First-principles data

Calculations on tetragonal CuBS₂ in I4̄2d with GLLB-SC yield a calculated offset of the lowest direct bandgap above the fundamental bandgap with the GLLB-SC functional of 0.00 eV.
With r²SCAN, with independent particles, we obtain for MgCu2-type ZrZn₂ a film extinction coefficient at 193 nm of 2.93, a film refractive index at 193 nm of 1.37 and a film thickness required to reach an optical density of 3 at 193 nm of 37 nm.
With r²SCAN's bands fitted to HSE06's (with spin-orbit coupling), we obtain for monoclinic CaSnI₄ in C2/m an E_g of the adopted band structure in HSE06 with spin-orbit interaction of 2.82 eV.
Calculations on rhombohedral Y₂Mn₂Ni₁₅ in R3̄m with r2SCAN yield a mass density of 8.12 g cm⁻³, an energy relative to competing phases of 40 meV/atom, a cohesive energy of 4.67 eV/atom and a DOS(E_F) of 0.83 per eV per atom.